{"formula": "monoclinic Ag2Au3Ga2", "sg": "C2/m", "case": "(31-1) facet, top layer AuGa, then Ag", "xc": "r2SCAN meta-GGA", "surface energy [J/m²]": 0.7}